First-principles data

When monoclinic V3BiO9 (#15) is calculated with r2SCAN+rVV10, the ΔE_f is -2.30 eV per atom.

We ran r2SCAN+rVV10 on WMoSe4 (P-6m2) and found that its ΔE_f is -0.68 eV per atom.